crystal  space group  functional  reflectivity at 450 nm [%]  reflectivity at 550 nm [%]  reflectivity at 633 nm [%]  reflectivity at 650 nm [%]
Sr3Ir4Ge4  I-43m  DFT (r2SCAN)  33  41  40  41